{"compound": "SnGe4C", "space_group": "P3m1", "method": "PBEsol", "Θ_D (elastic) [K]": 302.2}
{"compound": "ordered RuGa0.5Al0.5", "space_group": "P4/mmm, no. 123", "method": "PBEsol", "Θ_D (elastic) [K]": 483.6}
{"compound": "Y5SbBi4", "space_group": "Immm, no. 71", "method": "PBEsol", "Θ_D (elastic) [K]": 223.6}
{"compound": "BaRu2S4O2", "space_group": "C2, no. 5", "method": "PBEsol", "Θ_D (elastic) [K]": 229.4}
{"compound": "TiMo2Cu", "space_group": "F-43m", "method": "PBEsol", "Θ_D (elastic) [K]": 295.4}
{"compound": "BaInAlTe4", "space_group": "P4/nbm, no. 125", "method": "PBEsol", "Θ_D (elastic) [K]": 155.3}
{"compound": "MoV3C4", "space_group": "Pmm2, no. 25", "method": "PBEsol", "Θ_D (elastic) [K]": 469.0}
{"compound": "LuZr3", "space_group": "P-6m2, no. 187", "method": "HSE06", "Θ_D (elastic) [K]": 291.4}
{"compound": "LaCu2Au", "space_group": "P4/mmm, no. 123", "method": "PBEsol", "Θ_D (elastic) [K]": 107.1}
{"compound": "Y2RuNiZn", "space_group": "Imm2", "method": "HSE06", "Θ_D (elastic) [K]": 272.0}
{"compound": "Al5N2P2As", "space_group": "Imm2, no. 44", "method": "MACE-MPA-0 (machine-learned potential)", "remark": "doubtful: it relaxed to a cell whose proportions differ from the given one's by over 8%", "Θ_D (elastic) [K]": 474.7}
{"compound": "CuPdAg4", "space_group": "C2/m, no. 12", "method": "PBEsol", "Θ_D (elastic) [K]": 252.1}
{"compound": "HfSSe", "space_group": "Pnma, no. 62", "method": "PBEsol", "Θ_D (elastic) [K]": 267.5}
{"compound": "ordered Ge0.5Si0.5S2", "space_group": "I-4, no. 82", "method": "r2SCAN", "Θ_D (elastic) [K]": 305.2}
{"compound": "ordered Mg0.5Cd0.25Zn0.25Se", "space_group": "I-42m, no. 121", "method": "HSE06", "Θ_D (elastic) [K]": 238.7}
{"compound": "Ba3Mg3Sb2AsH3", "space_group": "R3, no. 146", "method": "vdW-DF-C09", "Θ_D (elastic) [K]": 274.2}